[r²SCAN+rVV10] shorted FeCAP made of (001)-oriented Pca21 ZrO₂ and W(110) electrodes, 8 cation planes thick, bcc W strained to fit the film, abrupt single-domain model, polarization counted from cubic fluorite, with 1/2 O added and 1/2 H added for each outermost cation at its top interface, polarized away from the top interface (remark: not checked against measurements): polarization along the film normal for the mid-film structure at zero electric field, with respect to cubic fluorite = 59.0 μC/cm², displacement field D in the middle of the film = 60.2 μC/cm², mid-film strain along the film normal, referenced to bulk with identical in-plane lattice constants = -0.3 %, mean out-of-plane polar cation–anion displacement δz in the bulk crystal = 0.29 Å